DFT results

compound  symmetry  case  method  result
Fe₂SrBa₂O₆  No. 139  at a temperature of 300 K  r²SCAN+U  frequency at 50% cumulative lattice thermal conductivity for 100 nm grains 73 cm-1; frequency at 90% cumulative lattice thermal conductivity for 100 nm grains 332 cm-1
Ca₂BN₂H  No. 62  electrons  HSE06 + SOC  Seebeck coefficient at room temperature and a carrier concentration of 1e+18 cm⁻³ -606 μV K⁻¹; Seebeck coefficient at room temperature and a carrier concentration of 1e+19 cm⁻³ -408 μV K⁻¹; Seebeck coefficient at room temperature and a carrier concentration of 1e+20 cm⁻³ -216 μV K⁻¹; Seebeck coefficient at room temperature and a carrier concentration of 1e+21 cm⁻³ -67 μV K⁻¹